Computed values

We ran Meep, on r²SCAN+rVV10 with the gap of HSE06 on rhombohedral Pb2Ag2Te2S (R-3m) and found that its WGP ER (λ = 365 nm) is 39.9 dB and its WGP transmittance at 365 nm is 64 %.
When a (10-12)-oriented hexagonal Fe4Co2TeSe5 surface (P-6m2) is calculated with r²SCAN, the surface energy σ is 0.3 J/m^2.